First-principles data

HfNiGe(010) surface (Pnma), slab thickness = 9.6 Å; HSE06; work function: 4.37 eV
Ti3Mo5 (C2/m); SevenNet-l3i5 (machine-learned potential); min. optical phonon freq. at Γ (imag. as negative): 108.1 cm-1
Ta₂Nb₂Cr₆CoNi (P2/m); PBEsol; calculated band gap: 0.00 eV
PtPd₄Bi, (010) thin film, thickness: approx. 8 Å, indexing: ordered cell; rMS-RPBEl; work function: 4.51 eV
TaAu₄(110) surface (I4/mmm), slab thickness = 8.2 Å; LDA (remark: doubtful: it includes the strain energy of another functional's geometry); γ_surf: 1.81 J m⁻²
Li₂ReBr₆ (P3̄1m), isolated sheet, 2-layer; rVV10 (remark: not the ground state); net spin moment: 0.33 μ_B/atom
NaLi₄NBr₂(112̄0) surface (R3̄m), slab thickness = 9.5 Å; LDA; calculated band gap: 1.16 eV
Au₅Ag₃In₆Sn₂ (Pmm2), neutral In vacancy defect (Vac_{In}) (site 2 of 4), simulation box of 32 atoms; r2SCAN; average outward relaxation of the first-neighbor shell around the defect: -0.110 angstrom; greatest distance moved by any host atom: 0.261 angstrom
Mg₂Pb₂SnS₅(112̄0) surface (R3̄m), slab thickness = 3.9 Å; HSE06; calculated E_g^dir: 2.908 eV
In₅Ga₃Te₈ (I4/mmm), neutral Te vacancy defect (Vac_{Te}) (next to 1 Ga and 5 In), 32-atom supercell, elemental reference states; r2SCAN; E_form: 1.73 eV
Au₂Cu₂Sn (P4/mbm); PET-OMat-S (machine-learned potential); heat of formation: -0.04 eV/atom
Ni₂AuAg₃Pd₆In₃ (Cm); r2SCAN; D_calc: 10.77 g/cm³; average nearest-neighbour interatomic distance: 2.688 angstrom; lattice constant a: 5.112 angstrom; lattice constant b: 8.848 angstrom; lattice parameter c: 11.18 angstrom; lattice parameter β (conventional cell): 98.81 deg